Task: estimate the HSE06 result for BeHg4Se5 (I-4) (-2% isotropic strain within the (001) plane).
Answer: volume 25.9 Å³ per atom

Q: What does r2SCAN give for SrScIn (P4/nmm)?
A: The volume is 32.4 Å³ per atom.

Q: What does PBEsol give for MnScAlS2Se2 (P1)?
A: The volume is 24.5 Å³ per atom.

Q: What does SevenNet-l3i5 (machine-learned potential) give for HfZrInGa (P4mm) (remark: doubtful: it relaxed to a cell whose proportions differ from the given one's by over 8%)?
A: The volume is 20.2 Å³ per atom.

Task: estimate the PET-OMAD-S (machine-learned potential) result for Sc3In2YN6 (P2/m).
Answer: volume 12.2 Å³ per atom

Task: estimate the r2SCAN result for Mg2Sc6BO (Fm-3m).
Answer: volume 19.7 Å³ per atom

Task: estimate the vdW-DF3-opt2 result for KTlPdCl3Br (Pm).
Answer: volume 29.8 Å³ per atom

Task: estimate the PET-OMAD-S (machine-learned potential) result for Mg2CuInSe4 (I-42m).
Answer: volume 25.1 Å³ per atom

Q: What does LDA give for Zn2ZrO4 (Imma)?
A: The volume is 11.4 Å³ per atom.

Task: estimate the EAM (force field) result for Ti2Co2Ag (Immm) (remark: doubtful: it relaxed to a cell whose proportions differ from the given one's by over 8%).
Answer: volume 15.6 Å³ per atom

Task: estimate the PET-OMat-S (machine-learned potential) result for Ti2Co3Al (P4/mmm).
Answer: volume 12.8 Å³ per atom

Q: What does PBEsol give for Cs3Rb5Te4 (Pm)?
A: The volume is 47.2 Å³ per atom.